First-principles data

Calculations on the reaction CH3* + H* → CH4(g) (recombinative desorption) at two bonded surface atoms (Ga-CH3 and Sb-H) on otherwise clean GaAs(110) surface (in-plane supercell area 1.35 nm²) with r2SCAN+rVV10 yield a Bader atomic charge Q(Sb) of the reacting atom in the transition-state structure of -0.22 e, a Bader atomic charge Q(Ga) of the reacting atom in the transition-state structure of 0.82 e, a Bader atomic charge Q(H) of the reacting atom in the transition-state structure of -0.09 e and a Bader atomic charge Q(C) of the reacting atom in the transition-state structure of -0.38 e.
With r2SCAN+rVV10, we obtain for the reaction As(CH3)3(g) → As(CH3)2* + CH3* (dissociative adsorption; As(CH3)2 goes to the Sb atom and CH3 to the Ga atom) at two bonded surface atoms (bare Ga and bare Sb) on clean GaSb (110) (in-plane supercell area 1.58 nm²) a Bader atomic charge Q(Sb) of the reacting atom in the transition-state structure of -0.23 e, a Bader atomic charge Q(Ga) of the reacting atom in the transition-state structure of 0.52 e, a Bader atomic charge Q(As) of the reacting atom in the transition-state structure of 0.68 e and a Bader atomic charge Q(C) of the reacting atom in the transition-state structure of -0.35 e.
Calculations on the reaction SiH4(g) → SiH3* + H* (dissociative adsorption; SiH3 goes to the Sb atom and H to the In atom) at two bonded surface atoms (bare In and bare Sb) on clean InSb(110) (1.80 nm² cell) with r2SCAN+rVV10 yield a Bader atomic charge Q(Sb) of the reacting atom in the transition-state structure of -0.54 e, a Bader atomic charge Q(In) of the reacting atom in the transition-state structure of 0.56 e, a Bader atomic charge Q(Si) of the reacting atom in the transition-state structure of 2.47 e and a Bader atomic charge Q(H) of the reacting atom in the transition-state structure of -0.68 e.